DFT results

Crystal, Symmetry, Case, Method, Remark, Result, expt.
tetragonal Rh3ZnGa2, P4/mmm, -, PET-OMat-S (machine-learned potential), without LO-TO splitting, highest zone-center phonon 233 cm-1, -
trigonal InAlN2, P3m1, -0.75% uniaxial strain parallel to [0001], TASK, -, theoretical smallest direct gap 1.563 eV, "Al0.5In0.5N (alloy, wurtzite, P63mc): optical gap = 2.56 eV (film, sputtered on sapphire, degenerate n-type 10^20-10^21 cm-3, Burstein-Moss shifted)"